Computed values

rhombohedral As4Ga3In4Sb3 (space group R3m, rhombohedral) was studied in GGA-PBEsol (remark: without LO-TO splitting), where its highest optical phonon frequency at Γ equals 249 1/cm. monoclinic BeCdSeTe3Zn2 (space group Pm, monoclinic) was studied in MS2 (remark: doubtful: it includes the strain energy of another functional's geometry), where its mixing energy relative to BeZn3SeTe3 and BeCd3SeTe3 in the Amm2 structure equals 14.53 meV atom⁻¹. Within MS-PBEl, Mo2NiRh (space group Cmmm) is found to have a cell volume per atom of 13.7 Å³/atom. Within PBEsol+DMFT, tetragonal AsBaBiMn2 (space group I4mm, tetragonal) (remark: not the ground state) is found to have a maximum PM-phase persistent d-shell moment of 3.105 Bohr magnetons and a maximum short-time (τ = 0) d-shell moment of 3.354 Bohr magnetons. LaRh2Zn3 (space group P6/mmm) was studied in HSE, where its cell volume per atom equals 17.7 Å³/atom. cubic AsRuTa (space group F-43m, cubic) (+3% biaxial strain parallel to (111)) was studied in r²SCAN, where its cell volume per atom equals 18.0 Å³/atom. monoclinic Se4Sn2TaTe2 (space group C2/m, monoclinic) was studied in rVV10, where its min. Se–1NN distance equals 2.645 angstrom and its longest Se–X distance (X = first-shell neighbor) equals 2.864 angstrom. Within HSE, orthorhombic HfMoPt4 (space group Pmmm, orthorhombic) is found to have a heat of formation of -0.76 eV atom⁻¹. Sc2ZnAl (space group Pmma) was studied in r²SCAN, where its electron-phonon coupling constant λ equals 0.311 and its conduction-electron mean free path at 300 K equals 5.779 nm. Within PET-OMAD-S (machine-learned potential), orthorhombic MoN3Y (space group Cmcm, orthorhombic) is found to have a cell volume per atom of 13.3 Å³/atom. Experiment gives Sc2S3 (Fddd) a formation enthalpy of -1171.5 kJ/mol (298 K). Within r²SCAN, rhombohedral scandium sesquisulfide (space group R-3c, rhombohedral) is found to have a heat of formation of -2.17 eV atom⁻¹. Within MACE-MPA-0 (machine-learned potential), orthorhombic Au4Ca2GaIn2Zn (space group C222, orthorhombic) (remark: without LO-TO splitting) is found to have a highest optical phonon frequency at Γ of 165 1/cm. B2 AgLa was studied in r²SCAN (remark: without LO-TO splitting), where its highest optical phonon frequency at Γ equals 95 1/cm. orthorhombic GeMoSi (space group Imm2, orthorhombic) (constrained to the TiGeSi lattice) was studied in r²SCAN, where its mean nearest-neighbour distance equals 2.658 angstrom and its mean bond length between the Mo site and its 12 nearest neighbours equals 2.774 angstrom. tetragonal AsBa4BiO (space group I4mm, tetragonal) was studied in HSE, where its calculated bandgap equals 1.14 eV. Within GGA-PBEsol, orthorhombic tantalum arsenide (space group Immm, orthorhombic) (constrained to the TaSi lattice) is found to have a DOS within ~0.2 eV of EF of 0.601 states/eV per atom, a mean carrier speed at the Fermi energy of 5.030 10⁵ m/s, an intraband plasma frequency ωp (isotropic average) of 5.342 eV and a ⟨ρλ⟩ (orientational average) of 9.765 10⁻¹⁶ Ω m².